DFT results

| compound | symmetry | system | method | lowest optical phonon at the zone centre (negative if imaginary) [cm⁻¹] |
|---|---|---|---|---|
| cubic strontium titanium trioxide | Pm-3m, No. 221 | -3% biaxial strain in the (111) plane, other dimensions held | rigid-ion Morse (force field) | 178.1 |